At the rev-vdW-DF2 level, rhombohedral Bi2GeSe2Te2 (R3m, #160) shows a formation energy of -0.2 eV/atom.
According to PBEsol, Zn substituting for Al (next to 2 Al and 1 In) in orthorhombic Al3InLa2 (Pmm2, #25) (8.33% Zn doping) has a lattice constant a of 3.807 Å, a lattice constant b of 4.693 Å, a lattice constant c of 8.149 Å, a mean distance from the doped site to its 3 nearest neighbours of 2.687 Å and a change in volume per atom of -0.347 %.